Simulation summary

Within transition-state theory on optB88-vdW//r2SCAN+rVV10, the reaction Ru(C6H6)(chd) → Ru(chd)* + C6H6* (Ru(C6H6)(chd) = (benzene)(1,3-cyclohexadiene)ruthenium) on clean cobalt (0001) surface (0.84 nm² periodic slab, gas held at 10 Pa) (remark: r2SCAN+rVV10 missed its lab check on sticking probabilities; a higher saddle may lie on the way; crowded by its periodic images; the saddle may be that of another motion) is found to have a log10 of the backward rate constant (s⁻¹) at 250 °C of 3.0.
An interstitial boron atom (B_{i}) in baddeleyite-type HfO2 (spin-polarized, total moment 0 μB at charge state +3 and 1 μB at charge state +2, not the lowest-energy structure but a metastable one at charge state +2) was studied in HISS (remark: one charge is never the lowest (negative U); this method missed its lab check), where its (3+/2+) charge transition level above the VBM equals 5.74 eV and its (3+/2+) charge transition level below the CBM equals 0.83 eV.
Within ωB97X-D3(BJ), gaseous RhCp(CO)(PMe3)⁻ (doublet, anion of: carbonyl(cyclopentadienyl)(trimethylphosphine)rhodium) (remark: the ion is at best metastable) is found to have a vibrational zero-point energy of 5.555 eV.
the 16-formula-unit anatase TiO2 cell containing 2 Sc_Ti and 1 oxygen vacancy (V_O) (cell relaxed to zero stress, most favorable configuration found, in space group Pm) was studied in HSE06 on r2SCAN+rVV10 geometries (remark: not checked against measurements), where its computed energy gap equals 3.84 eV.